r²SCAN+rVV10 predicts that TaNbPo4Te2 (Amm2) has a modulus of rigidity of 25 GPa and a Young's modulus E of 62 GPa.